## trigonal TiMo2S4Se2 (P-3m1)
rVV10 results
lowest zone-center optical phonon frequency (negative if imaginary): 23.14 cm^-1

## TiTaMnNi (F-43m), +1% biaxial strain in the (001) plane
HSE06 results
lowest zone-center optical phonon frequency (negative if imaginary): 158.1 cm^-1